Computed values

LAK predicts that beryllium sulphate in I-4 has an E_f of -2.05 eV/atom. Experiment gives it a formation enthalpy of -287 kcal/mol (α, 298 K).

LDA gives GaAlNP in P3m1 an E_f of -0.49 eV/atom.